First-principles data

Formula & Space group & Case & Functional & Result \\
\hline
YSeO3F & P21/c & (001) surface, 10.6 Å film & rSCAN & electron affinity χ 3.3 eV \\
Pd$_2$Sn$_4$Sb (palladium tin antimonide) & R$\bar{3}$m, #166 & (10$\bar{1}$1) slab, 7.7 Å film & GGA-PBEsol & surface energy σ 0.6 J m⁻² \\
WSnS$_4$ (tungsten tin sulfide) & Cm, #8 & 2D sheet, 4 layers & r2SCAN+rVV10 & cleavage energy 0.3 J m⁻² \\
RbHS (rubidium hydrosulfide) & R3m, #160 & (11$\bar{2}$0) slab, 15.5 Å film & HSE & electron affinity χ 1.4 eV \\